DFT results

WMoO$_6$ in No. 4, -3% biaxial strain in (001), no Poisson relaxation by r2SCAN meta-GGA (remark: doubtful) => hole conductivity effective mass (directional harmonic mean) 1.646 m_e